Calculations on the (100) surface of LaPd2Sb2 (P4/nmm) with r2SCAN meta-GGA yield a work function of 4.2 eV. Calculations on a (001)-oriented Zr5Ir3Au7 surface (Cm, No. 8) (sites: 2) with RPA, on RPBE's structures yield an adsorption energy of CO in the RPA of -1.68 eV. Calculations on a (0001)-oriented KZr2O2N surface (P63/mmc, No. 194) with r2SCAN meta-GGA yield a surface energy of 0.5 J/m2. With r2SCAN meta-GGA, we obtain for Sc6CoSb2 (P-62m, No. 189) an energy of formation of -0.7 eV/atom.